According to TM, NbMnRuIr (space group F-43m) (remark: doubtful: it includes the strain energy of another functional's geometry) has a ΔE_f of -0.3 eV atom⁻¹. According to LDA, Sr2Hg4In2BiSb (space group Cm) (remark: doubtful: it includes the strain energy of another functional's geometry) has a ΔE_f of -0.4 eV atom⁻¹. At the BLYP level, Sr6MgAg (space group I4/mmm) (remark: doubtful: it includes the strain energy of another functional's geometry) shows a ΔE_f of -0.1 eV atom⁻¹. When V2O3 (R-3c) is measured, the formation enthalpy is -2.541 eV/atom (298 K). According to PBEsol, rhombohedral V2O3 (remark: doubtful) has a ΔE_f of -2.4 eV atom⁻¹. According to r2SCAN, Mn3Cr5Co (space group Imm2) (remark: doubtful) has a ΔE_f of 0.2 eV atom⁻¹. At the LDA level, BaAu2BiSb (space group P4/nmm) shows a ΔE_f of -0.6 eV atom⁻¹. According to MS-PBEl, ordered Hf0.875Zr0.125Si (space group Cm) (remark: doubtful: it includes the strain energy of another functional's geometry) has a ΔE_f of -0.8 eV atom⁻¹. In the lab, CuSbS2 (Pnma) shows a formation enthalpy of -0.308 eV/atom (298 K, EMF). According to MS-B86bl, CuSbS2 (space group C2/c) (remark: doubtful: it includes the strain energy of another functional's geometry) has a ΔE_f of 0.0 eV atom⁻¹.